DFT results

HSE06 gives zirconium at the scandium position in NiRuSc$_2$ (Fm-3m, #225) (substitution level 1/16) (remark: doubtful: it includes the strain energy of another functional's geometry) an energy of substitution of 0.09 eV.
PET-OMAD-S (machine-learned potential) gives TaNb2Ge6 (C222) an atomic volume of 15.8 Å³/atom.
r²SCAN gives the (101) surface of Mn2Co4Ga2C (I4/mmm) (8.4 Å film) a calculated band gap E$_g$ of 0.00 eV.
GW (G₀W₀@r2SCAN) gives a (11-20)-oriented ScBN$_2$ surface (P3m1, #156) (t$_{film}$ = 6.1 Å) a calculated band gap E$_g$ of 2.35 eV.
TM gives platinum at the titanium position in L12 Ir$_3$Ti (Pm-3m, #221) (substitution level 1/8) an average DOS within approximately ±0.4 eV of the Fermi level of 0.739 states/eV per atom.
HSE06 predicts that a (001)-oriented PtIrLa$_3$ surface (C2/m, #12) (t$_{film}$ = 9.4 Å) has a work function φ of 2.58 eV.
r2SCAN+D3(BJ) gives a two-dimensional (2D) nanosheet of Ti$_2$ZrHfSe$_8$ (C2/m, #12) (2L) (remark: doubtful: the gap is so narrow that the bands may be crossed or inverted) a calculated smallest valence-to-conduction band gap at the same k-point of 0.129 eV.
HSE06 gives the (110) surface of NiAlP (F-43m) (15.4 Å film) a work function φ of 4.27 eV.
PBEsol gives InAl$_3$NPAs$_2$ (Pmm2, #25) a ΔH$_f$ of -0.42 eV/atom.
r²SCAN predicts that the (001) surface of CaSn2Bi2 (Cmcm) (4.6 Å film) has a calculated band gap E$_g$ of 0.00 eV.
PBEsol gives a neutral fluorine vacancy defect (site 1 of 3) in MnScF$_5$ (C2/c, #15) (28-site supercell) a total magnetic moment per cell of 19 μB and a largest local spin magnetic moment μ$_{spin}$ of 4.240 μB.
HSE06 gives a (010)-oriented GaCa$_2$GeAs surface (P2$_1$/m, #11) (t$_{film}$ = 8.3 Å) an ionization potential of 3.89 eV.
LDA predicts that ZnPdLi$_2$O$_4$ (P2/m, #10) (remark: doubtful) has a hole eff. mass (directional harmonic avg.) of 1.228 m_e.
WC predicts that a neutral gold antisite on the gallium site (4-fold site) in Ga$_2$ZnAuCa (Imm2, #44) (25-site supercell) has an average DOS within approximately ±0.4 eV of the Fermi level of 0.395 states/eV per atom.
HSE06+D3 gives Se$_2$PtS$_6$ (C2/m, #12) an atomic volume of 21.1 Å³/atom.
r²SCAN predicts that BaKSb (P31m, #157) has a length of lattice vector a of 9.027 Å and a c lattice constant of 5.226 Å.